reaction Ir(C2H4)2(Cp)* → Ir(C2H4)2* + (Cp)* on Ir(211) precovered with 1.6 (Cp) per nm², A = 1.82 nm²; RPBE//rev-vdW-DF2 (remark: an adsorbate's ring lies on the surface, and has nearly left its metal; the barrier may be too high, as the path starts above the reactants' lowest state; the saddle has no imaginary mode on a rigid slab; the reactant is unbound in this method, so this means little); energy barrier for the surface reaction from the adsorbed initial state 0.01 eV
atomic I adsorbed on Al-terminated θ-CuAl2(001) precovered with 15.7 Al per nm², A = 1.46 nm²; RPBE//rev-vdW-DF2 (remark: the same calculation in rev-vdW-DF2 missed its lab check on clean surfaces); E_ads (negative if bound) -2.41 eV; change in adsorbate binding energy from the clean surface (positive = weakened, negative = strengthened) -0.02 eV
bulk ZnTe (F-43m) in which 3.12% of the zinc sites are occupied by sodium (impurity density 5.6×10²⁰ cm⁻³), neutral dopants in a periodic supercell, lattice constants fixed at the undoped r2SCAN+rVV10 values, without SOC; TASK on r²SCAN geometries (remark: not checked against measurements); band velocity at the Fermi surface normalized to the undoped band's (corrected for the dopant array's band folding) 0.91; fraction of spectral weight remaining in the unfolded band at the Fermi surface (FS) 88 %; site-projected band weight on Na (Fermi surface) 0.1 %; wavefunction weight of the undoped band on the replaced atom at kF 0.5 %
(010) β-Ga2O3 hydroxylated to 5.8 bridging and 5.8 terminal OH/nm², Mo atom (bonded to 6 F, and to O of the surface) of intact adsorbed MoF6, adsorbed at an areal density of 0.73/nm²; r²SCAN on r²SCAN+rVV10 geometries (remark: at best metastable, as a reacted form is lower; a bond of the surface opens; less sure, as electrons probably drifted into a level that the hole pulls down); Bader atomic charge q(Mo) in the core-hole final state, hole charge counted 2.75 e; adsorbate Bader electron gain in the core-hole state (overstates charge transfer) 0.85
hydroxylated α-Al2O3(0001) with a bridging OH density of 15.3 nm⁻², band of the Mo-F stretch of F bonded to Mo (the higher in wavenumber of 2 such; one mode per cell) at the reacting site before the step O-H* + O-MoF5* → (O)2MoF4* + HF (earlier: MoF6 binds at O-H and loses F as HF), simulation cell of 1.4 nm²; r²SCAN+rVV10 (remark: such values missed their lab check in r2SCAN+rVV10); harmonic vibrational frequency 675 cm^-1
OH-terminated α-quartz SiO2(0001) (geminal silanols, 9.7 OH/nm²), etch step (*O)SiF3 + H(g) → *O• + SiHF3(g) (H• breaking the last Si-O back bond, from the Si side; once the site has reacted with 1 HF), in-plane cell area of 1.44 nm²; transition-state theory on RPBE//r²SCAN+rVV10 (remark: r2SCAN+rVV10 missed its lab check on barriers; a lower path may exist; semilocal DFT tends to lower or remove radicals' barriers); log10 of the reaction rate per free site in s⁻¹ from the gas phase at 1 Torr and 25 °C -18.9; log10 of the reaction rate per free site in s⁻¹ from the gas phase at 1 Torr and 250 °C -8.6; log10 of the reaction rate per free site in s⁻¹ from the gas phase at 1 Torr and 600 °C -3.2
SiH3CH3 on CH3O-covered, Si-terminated NbSi2(10-12) (CH3O coverage 7.8 nm⁻²), A = 1.53 nm²; r²SCAN+rVV10//rev-vdW-DF2 (remark: the same calculation in rev-vdW-DF2 missed its lab check on clean surfaces; the surface itself rearranges; an adsorbed state may be short-lived; it binds differently on the clean surface); change in adsorbate binding energy from the clean surface (positive = weakened, negative = strengthened) 0.65 eV
cubic gallium arsenide, complex of an As vacancy defect and H at an interstitial site, magnetic moment 0 μB in charge state 0 and 1 μB in charge state -1, metastable configuration in charge states 0 and -1; DFT-HSE06 (remark: one charge is never the lowest (negative U); such barriers missed their lab check, and real ones can be far lower); classical activation energy for electron capture at charge 0, from the CC diagram 0.06 eV
diffusion of the pair of substitutional Si and a vacancy on Al sites along the Σ5 (210)[001] symmetric tilt grain boundary in L12 Al3Sc; RPBE (remark: not checked against measurements); energy change on moving the defect from bulk Al3Sc to the boundary (negative if energetically favourable) -1.17 eV
(01-12) GaF3 at the fivefold site, reaction GaH* + F* + H2(g) → GaH2* + HF(g) at a top Ga atom (originally bonded to 5 F), cell area 2.01 nm²; RPBE//r²SCAN+rVV10 (remark: not checked against measurements; a state may be metastable); reaction energy of the ligand's uptake 1.08 eV
polar orthorhombic (Pca21) Hf0.5Zr0.5O2 with Y on 6.25% of the cation sites and P on 6.25% of the cation sites, stress-free, one quasi-random Hf14Zr14Y2P2O64 cell, uniform polarization reversal with oxygen crossing the cation planes, through Pbcm; DFT (LDA) (remark: the same calculation in r2SCAN+rVV10 missed its lab check; real films switch at far lower fields); Ec,int from the path's maximum slope, forward direction 26.6 MV/cm; theoretical intrinsic coercivity from the steepest slope of the polarization-reversal path, backward 30.9 MV/cm
hexagonal gallium nitride, complex of a B atom occupying a Ga lattice site and a Fe atom occupying a Ga lattice site, charge-state-specific ground-state geometry; DFT-r2SCAN (remark: not checked against measurements); V_rel (q = 0) -12.4 Å³; rate of change of formation energy with (001) in-plane biaxial tensile strain at charge 0 225 meV/%; lowest slope of formation energy vs. tensile strain among defect orientations, uniaxial stress along [100], charge 0 65 meV/%; strain derivative of the defect formation energy for uniaxial stress along [100] (tensile strain positive), charge state 0, maximum over defect orientations 81 meV/%
freestanding (001)-oriented monoclinic ZrO2 (P21/c) thin film with a thickness of 6 cation layers, (2×1) slab cell, clean, 1 Sr-for-Zr substitution and 1 V_O per 54 Å² surface unit cell, dopants at the slab centre; r²SCAN+rVV10 (remark: not checked against measurements; the doped film is only metastable); ΔE_sol (host + rock-salt SrO → doped host + monoclinic ZrO2) 1.006 eV per Sr; vacuum-level step change abs(ΔE_vac(doped) − ΔE_vac(undoped)) 0.59 eV
gas-phase dissociative ionization e⁻ + Ti(NMe2)3(O2CH) → Ti(NMe2)3⁺ + O2CH + 2 e⁻; B2GP-PLYP-D3(BJ)//ωB97X-D3(BJ) (remark: not checked against measurements); thermodynamic threshold (T = 0 K) 10.72 eV
a free-standing (101) film of 6 cation layers cut from anatase (I41/amd) TiO2, 2×1 cell, bare, doped with 1 Ba for Ti and 1 O vacancy per 39 Å² cell, dopants in the middle layers; r²SCAN on r²SCAN+rVV10 geometries (remark: not checked against measurements); solution energy (taking up rock-salt BaO and giving off rutile TiO2) 0.885 eV per Ba; vacuum-level step change abs(ΔE_vac(doped) − ΔE_vac(undoped)) 0.43 eV
adsorbate-free hexagonal La2O3(0001), F atom (bonded to 3 La of the surface; F-surface La 2.46 to 2.59 Å) of reacted XeF2 (split into Xe (on La) and 2 × F (on La)), adsorbed at an areal density of 0.83/nm²; r²SCAN+rVV10 (remark: other products may be lower); height above the topmost non-hydrogen atom of the adsorbate-free surface 0.5 angstrom
Mn₁ on 3% biaxially strained (tensile) monolayer WSe2; DFT-PBEsol (remark: the same calculation in r2SCAN+rVV10 missed its lab check on barriers; a closer site of lower spin may have been missed); adatom migration barrier for hopping in the most favourable direction 0.310 eV
ruthenium (0001) bearing a complete H adlayer in the fcc positions, Si atom (in C8H22N2Si; bonded to H and 2 N, and to 2 Ru of the surface) of reacted SiH2(NHtBu)2 (turned into C8H23N2Si (with H from the slab, on Ru)), adsorbed at an areal density of 0.63/nm²; PBEsol ΔSCF on r²SCAN+rVV10 geometries (remark: its lab check passed, but had no case like this; other products may be lower); Si 2p3/2 BE (vs. EF, one-point calibration to experiment) 101.19 eV
reaction Al(N(CH3)2)Cl* → AlCl* + N(CH3)2* on Al-terminated D023-ZrAl3(110); rev-vdW-DF2 (remark: this method missed its lab check); energy barrier for the surface reaction from the adsorbed initial state 0.90 eV
zinc blende Al0.75Sc0.25N with Mg on 4.17% of the cation sites and Si on 4.17% of the cation sites, stress-free, one quasi-random Al32Sc12Si2Mg2N48 cell; r²SCAN+rVV10; average Bader charge of Al 2.48 e; average Bader charge of Sc 1.86 e; average Bader charge of Mg 1.69 e; average Bader charge of Si 3.12 e; average Bader charge of N -2.32 e
rearranged form of bare monoclinic HfO2(001), recoil ejection of O from the surface, kick along the outward normal to the O atom, which has 3 O-Hf bonds to the surface and lies 1.59 Å below the highest atom, 1.06 nm² cell at 0 K, one trajectory after a recoil of 12.32 eV; r²SCAN molecular dynamics; maximum restoring force F_max on O 5.34 eV/Å; outward normal displacement of O at peak force 1.87 angstrom; off-normal flight angle at the point of O escape 39 degrees; tangential kinetic energy of the oxygen atom as it breaks free of the surface 0.42 eV; slab kinetic energy as the O atom clears the surface 0.79 eV; largest displacement of any substrate atom when the oxygen atom breaks free of the surface 0.38 angstrom
reaction Ni(EtCp)2* → Ni(EtCp)* + (EtCp)* on Ni/Si-terminated NiSi(111) precovered with 2.6 Si per nm², A = 1.54 nm²; harmonic transition-state theory on RPBE//rev-vdW-DF2 (remark: DFT didn't follow the whole path; may be too fast, as any rise to the separated fragments isn't counted); log10 of the forward rate constant in s⁻¹ at 200 °C -3.7; log10 of the forward rate constant in s⁻¹ at 300 °C -0.8; log10 of the forward rate constant in s⁻¹ at 400 °C 1.2; log10 of the reactive sticking coefficient at 300 °C -19.1
exchange reaction WOF4(g) + In(CH3)3(g) → WO(CH3)F3(g) + In(CH3)2F(g); PW6B95-D3(BJ)//ωB97X-D3(BJ) (remark: not checked against measurements); singlet TS enthalpy at 298 K with respect to the isolated reactants (step 1 of 2) -31.0 kJ mol⁻¹
clean (111) surface of Al, reaction Ta(NMe2)5 → Ta(NMe2)4* + NMe2* (dissociative adsorption), surface supercell of 1.10 nm²; RPBE//r²SCAN+rVV10 (remark: r2SCAN+rVV10 missed its lab check on barriers; a lower path may exist; a structure isn't fully relaxed; the saddle may be that of another motion); Ea,rev 0.51 eV